First-principles data

With CHGNet 0.3.0 (machine-learned potential), we obtain for the (110) surface of SiO2 [I-4] (6.3 Å film) a specific surface energy of 1.57 J m-2. As measured, SiO2 (amorphous) has a mean surface energy of 0.259 J/m² (296 K, heat of solution).

Calculations on a neutral Sn vacancy defect in a sheet of Sb2 Sn1 Te4 (vs. pure elements, 28 atoms/cell) with PET-MAD-S 1.6 (machine-learned potential) yield a formation energy of 0.51 eV.

With PET-MAD-S 1.6 (machine-learned potential), we obtain for a neutral Ga vacancy defect (site 2 of 2) in tetragonal Al2 Ga4 P3 Sb3 [#115] (vs. pure elements, 24 atoms/cell) a formation energy of 2.72 eV.

With DFT (r2SCAN), we obtain for the (10-10) trigonal Al1 Ga5 N6 surface [#157] (14.4 Å thick layer) (remark: doubtful: it includes the strain energy of another functional's geometry) a specific surface energy of 1.91 J m-2.

With DFT (PBEsol), we obtain for the (001) surface of ZnSnO3 [C2/m] (17.6 Å film) an IP of 7.72 eV.

Calculations on Nb substituting for vanadium in trigonal Hf1 S4 V1 [#164] (1 of 4 replaced) with rev-vdW-DF2 yield an electronic density of states near the Fermi level (within about 0.4 eV) of 0.374 states/eV per atom, a spin polarisation in the vicinity of the Fermi level of 64.16 %, a total magnetization of the cell of 3.949 Bohr magnetons and a max. atomic spin moment ms of 1.227 Bohr magnetons.

Calculations on a film with its surfaces parallel to the (100) planes of As1 Nb1 P1 (~8 Å thick, indexed on the ordered crystal's axes, outermost As replaced by Ge) with DFT (PBEsol) yield an electronic density of states near the Fermi level (within about 0.2 eV) of 0.504 states/eV per atom.

With DFT (PBE), we obtain for Cd substituting for Tl (next to 1 As and 3 P) in rhombohedral Al1 As1 P1 Tl1 [#160] (1 of 8 replaced) (remark: doubtful) a total magnetization of the cell of 0.491 Bohr magnetons and a max. atomic spin moment ms of 0.041 Bohr magnetons.